Simulation summary

* TiWNi$_6$ (P$\bar{6}$m2, hexagonal): r²SCAN calculated energy gap including spin-orbit interaction 0.00 eV